DFT results

At the r²SCAN level, PrScGe (space group I4/mmm) shows a ρ × λ (worst axis) of 73.3 ×10⁻¹⁶ Ω m² and a transport spin polarization of 62 %.

According to r²SCAN, HfAuZn (space group P63/mmc) has a ρ × λ (worst axis) of 18.4 ×10⁻¹⁶ Ω m².

According to r²SCAN, Ti₂TaIr (space group P4₂/mmc) has a ρ × λ (worst axis) of 13.8 ×10⁻¹⁶ Ω m².

According to r²SCAN, MnFe₂Co (space group I4/mmm) has a ρ × λ (worst axis) of 12.1 ×10⁻¹⁶ Ω m² and a transport spin polarization of -8 %.

According to r²SCAN, La₂CuZn₃ (space group Pmm2) has a ρ × λ (worst axis) of 17.1 ×10⁻¹⁶ Ω m².

According to r²SCAN, Ti₃Ni₄Zn (space group R3̄m) has a ρ × λ (worst axis) of 14.9 ×10⁻¹⁶ Ω m².

At the r²SCAN level, ScMgAl₂ (space group Cmcm) shows a ρ × λ (worst axis) of 19.4 ×10⁻¹⁶ Ω m².

According to r²SCAN, Nb₄Sn₂CN (space group P3̄m1) has a ρ × λ (worst axis) of 23.8 ×10⁻¹⁶ Ω m².

According to r²SCAN, CaPt₃In₂ (space group P6/mmm) has a ρ × λ (worst axis) of 32.3 ×10⁻¹⁶ Ω m².

At the r²SCAN level, SrIrPdGaSn (space group P4/nmm) shows a ρ × λ (worst axis) of 29.4 ×10⁻¹⁶ Ω m².

At the r²SCAN level, Ti₂NiPdCu₂In₂ (space group P4̄m2) shows a ρ × λ (worst axis) of 19.6 ×10⁻¹⁶ Ω m².

According to r²SCAN, Ca₄Pt₂N (space group I4/mmm) has a ρ × λ (worst axis) of 52.3 ×10⁻¹⁶ Ω m².

According to r²SCAN, Ta₆Ru₅Pt (space group Immm) has a ρ × λ (worst axis) of 10.2 ×10⁻¹⁶ Ω m².

At the r2SCAN+rVV10 level, GeAs₃ (space group R3̄m) shows a ρ × λ (worst axis) of 23.1 ×10⁻¹⁶ Ω m².

At the r²SCAN level, Ca₃Pt₂Au (space group P4/mmm) shows a ρ × λ (worst axis) of 20.8 ×10⁻¹⁶ Ω m².

At the r2SCAN+rVV10 level, La4SbAs3 (space group Pmmm) shows a ρ × λ (worst axis) of 642 ×10⁻¹⁶ Ω m².

According to r²SCAN, Fe₃Al₉Si (space group P6₃/mmc) has a ρ × λ (worst axis) of 27.4 ×10⁻¹⁶ Ω m².

At the r²SCAN level, Ti₅AgGa₃ (space group P6₃/mcm) shows a ρ × λ (worst axis) of 48.9 ×10⁻¹⁶ Ω m² and a transport spin polarization of 7 %.

At the r²SCAN level, Ni₃InSn₅ (space group C2/m) shows a ρ × λ (worst axis) of 24.4 ×10⁻¹⁶ Ω m².

At the r²SCAN level, Ba₃Sc₂HfO₉ (space group P3̄m1) shows a ρ × λ (worst axis) of 47.4 ×10⁻¹⁶ Ω m² and a transport spin polarization of -100 %.

According to r²SCAN, YSc₂Ni₄Si₄ (space group Immm) has a ρ × λ (worst axis) of 37.2 ×10⁻¹⁶ Ω m².

At the r²SCAN level, Ti₃Ir₄Al (space group Pmma) shows a ρ × λ (worst axis) of 29.9 ×10⁻¹⁶ Ω m².

At the r²SCAN level, Y2Pt3AgAl4 (space group P-4m2) shows a ρ × λ (worst axis) of 28.2 ×10⁻¹⁶ Ω m².

According to r²SCAN, CaAg₂Al₂ (space group P4/nmm) has a ρ × λ (worst axis) of 20.5 ×10⁻¹⁶ Ω m².

According to r2SCAN+rVV10, MnSe2 (space group R-3m) has a ρ × λ (worst axis) of 61.8 ×10⁻¹⁶ Ω m² and a transport spin polarization of 98 %.

According to r²SCAN, Dy₂MgSi₂ (space group P4/mbm) has a ρ × λ (worst axis) of 43.7 ×10⁻¹⁶ Ω m².

According to r²SCAN, Sr₂AuAl₇ (space group P4̄m2) has a ρ × λ (worst axis) of 103 ×10⁻¹⁶ Ω m².

According to r²SCAN, Mg₈ZnGa₂ (space group C2/m) has a ρ × λ (worst axis) of 16.4 ×10⁻¹⁶ Ω m².

According to r²SCAN, Sc₂Ti₄Sn₃N₃ (space group C2/c) has a ρ × λ (worst axis) of 42.1 ×10⁻¹⁶ Ω m².

At the r²SCAN level, Li₂SrAg₂Sb₂ (space group R3̄m) shows a ρ × λ (worst axis) of 181 ×10⁻¹⁶ Ω m².

According to r²SCAN, Gd2Co7-type Pr₂Ni₇ has a ρ × λ (worst axis) of 28.6 ×10⁻¹⁶ Ω m² and a transport spin polarization of 3 %.

According to r²SCAN, Zr2MnZn3 (space group R-3m) has a ρ × λ (worst axis) of 32.0 ×10⁻¹⁶ Ω m².